PBEsol predicts that Co₇Ge₃Si (P6̄m2) has a ρ_calc of 8.625 g/cm3, an average nearest-neighbor distance ⟨d_NN⟩ of 2.302 angstrom, a unit-cell parameter a of 3.891 angstrom, a lattice parameter c of 9.669 angstrom and a mean distance between the Co site and its first-shell neighbors of 2.497 angstrom.
PET-OMAD-S (machine-learned potential) gives MoCr4Al (F-43m) (-0.75% uniaxial strain along [110]) an average volume per atom of 12.5 A^3/atom.
r²SCAN predicts that MnPtPdCu (F-43m) (remark: not the ground state) has a density of states N(E) averaged over approximately E_F ± 0.2 eV of 0.229 states/eV per atom, an average Fermi velocity of 8.015 10⁵ m/s, a spin polarization near the Fermi level of -1.28 % and a largest on-site spin moment of 4.067 μ_B.
r²SCAN predicts that the aluminum gallium oxide AlGaO₃ (C2/c) ((001) in-plane biaxial strain of +1.6%, no out-of-plane cell relaxation) has an average nearest-neighbor distance ⟨d_NN⟩ of 1.862 angstrom, a minimum distance from Ga to its nearest neighbors of 1.832 angstrom and a longest Ga–neighbour distance in the first coordination sphere of 1.907 angstrom.
HSE06 gives the Ru-Co-Cu compound RuCo₄Cu₄ (I4/mmm) a density of states N(E) averaged over approximately E_F ± 0.2 eV of 0.295 states/eV per atom, a spin polarization near the Fermi level of -38.62 % and a largest on-site spin moment of 2.290 μ_B.
TM predicts that BaAgGa3 (I4mm) (+2.25% shear strain between [001] and [100]) has a density of states N(E) averaged over approximately E_F ± 0.2 eV of 0.422 states/eV per atom, a strain energy of 1.387 meV/atom and a shear stress τ of 1.068 GPa.
HSE06+D3(BJ) predicts that CdAsI (P21/m) (-1.5% biaxial strain in the (001) plane) has a density of states N(E) averaged over approximately E_F ± 0.2 eV of 0.120 states/eV per atom.
PBEsol predicts that TiCo5 (F-43m) (on the lattice of HfCo5) (remark: doubtful) has a bulk modulus K of 169 GPa.
PBEsol gives Ti₂ZrGeO₈ (I4̄2m) a theoretical energy band gap of 2.72 eV.
PET-OMat-S (machine-learned potential) predicts that the W-Ta compound WTa₆ (I4/mmm) has a Voigt–Reuss–Hill shear modulus of 40.43 GPa, a modulus of elasticity (Hill average) of 113.5 GPa, a C11 of 250.2 GPa, a C12 of 174.7 GPa, a C13 of 166.7 GPa and a C33 of 243.8 GPa.
rVV10 gives C₂₂H₁₄ (P1̄) (P = 1 GPa) (remark: doubtful: the cell isn't fully relaxed; without LO-TO splitting) an ω_max(Γ) of 3123 cm⁻¹.
MACE-MPA-0 (machine-learned potential) predicts that the lead cadmium tin sulfide PbCdSn₄S₆ (P2/m) (P = 8 GPa) has an average volume per atom of 22.1 A^3/atom.
BEEF-vdW gives the W-Co compound WCo₇ (Fm3̄m) a formation energy per atom of 0.08 eV per atom.
r2SCAN+rVV10 gives AgPbOBr (P4/nmm) (P = 3 GPa) an average volume per atom of 23.3 A^3/atom.
PBEsol predicts that the titanium zirconium oxide Ti₃ZrO (Pm3̄m) has an average volume per atom of 14.8 A^3/atom.
PBEsol predicts that SrCaFePbO₆ (F4̄3m) has a net spin moment of 0.34 Bohr magnetons per atom.
r²SCAN predicts that ordered Al₂Te₁.₅Se₁.₅ (Cm) has an orientationally averaged effective hole mass (harmonic average) of 0.605 m₀.
TM gives Mg₃MnN₂O (P4/mmm) a density of states N(E) averaged over approximately E_F ± 0.2 eV of 0.221 states/eV per atom, a spin polarization near the Fermi level of 57.73 % and a largest on-site spin moment of 2.969 μ_B.
r2SCAN+rVV10 predicts that COS (R3m) has an orientationally averaged effective hole mass (harmonic average) of 3.403 m₀.
rev-vdW-DF2 predicts that Bi₂Sb₂Se₃Te₃ (R3m) (R3m ordering, 20% unlike pairs) has an E_rel (reference: R3̄m ordering, 0% unlike pairs) of 5.302 meV/atom.
r²SCAN gives ordered Sn₂.₅Ge₀.₅N₄ (R3̄m) a unit-cell parameter a of 6.320 angstrom, a lattice parameter c of 15.40 angstrom, a ρ_calc of 7.275 g/cm3 and an average nearest-neighbor distance ⟨d_NN⟩ of 2.081 angstrom.
PBEsol gives the Ru-Mo-Ni compound RuMo₄Ni (P3m1) (P = 2.5 GPa) an average volume per atom of 14.3 A^3/atom.
HSE06 gives Cs₂PbF₂Br₄ (C2/m) (cell parameters taken from Cs₂SnF₂Br₄) a theoretical energy band gap of 2.39 eV.
rev-vdW-DF2 predicts that Se (C222₁) (ε_[010] = -1%, uniaxial) has an orientationally averaged effective hole mass (harmonic average) of 0.759 m₀, a strain energy of 0.058 meV/atom and a uniaxial stress (tension positive) of -0.062 GPa. In the lab, unstrained Se (trigonal, P3121) shows a hole mass of 1.4 m_e (density-of-states).